First-principles data

We ran r2SCAN+rVV10 on a loss peak (mostly the O-H stretch of hydrogen-bonded OH bonded to two Hf) in the infrared difference spectrum (after less before, reacting groups only, field normal to the surface, 20 cm-1 line width) of the step O-H* + AlEt3 → O-AlEt2* + C2H6 on hydroxylated monoclinic HfO2(-111) with terminal and bridging OH densities of 2.3 and 2.3 nm⁻² respectively (supercell cross-section 1.3 nm²) (remark: not checked against measurements; the product may have lower forms) and found that its magnitude of the negative IR difference peak per cell, as the intensity of one line of equal height is 38 km/mol.